PET-OMAD-S (machine-learned potential) run on ordered CsCuCdSe1.5S0.5 (#8) (remark: doubtful: the cell and its end members may not have kept one structure) finished: excess enthalpy over a mechanical mixture of Cmme CsCuCdSe2 and Cmme CsCuCdS2 = 1.498 meV per atom